First-principles data

According to r2SCAN0, ordered Rb1.5K1.5TeF [Fmmm, #69] (remark: doubtful: it includes the strain energy of another functional's geometry) has a ΔE_mix vs. Pm-3m Rb3TeF and Pm-3m K3TeF of 8.949 meV atom⁻¹.